DFT results

Q: What does HSE06 hybrid DFT give for cobalt on the lanthanum site (CoLa) in hexagonal La₂O₃?
A: The nearest-neighbor Co-O distance (charge state -3) is 1.96 angstrom and the Co displacement from the ideal lattice site, charge state -3 is 1.26 angstrom.

Task: estimate the HSE06 hybrid DFT result for cobalt on the barium site (CoBa) in rhombohedral BaTiO₃.
Answer: nearest-neighbor Co-O distance (charge state +3) 1.84 angstrom, Co displacement from the ideal lattice site, charge state +3 1.39 angstrom, nearest-neighbor Co-O distance (charge state 0) 2.03 angstrom, Co displacement from the ideal lattice site, charge state 0 1.13 angstrom, nearest-neighbor Co-O distance (charge state -1) 2.04 angstrom and Co displacement from the ideal lattice site, charge state -1 1.04 angstrom

Q: What does r2SCAN meta-GGA give for cobalt on the hafnium site (CoHf) in tetragonal HfO₂ (P4₂/nmc, no. 137) (remark: this charge state isn't settled)?
A: The nearest-neighbor Co-O distance (charge state +7) is 1.74 angstrom, the Co displacement from the ideal lattice site, charge state +7 is 0.37 angstrom, the nearest-neighbor Co-O distance (charge state +6) is 1.72 angstrom, the Co displacement from the ideal lattice site, charge state +6 is 0.57 angstrom, the nearest-neighbor Co-O distance (charge state +4) is 1.81 angstrom and the Co displacement from the ideal lattice site, charge state +4 is 0.44 angstrom.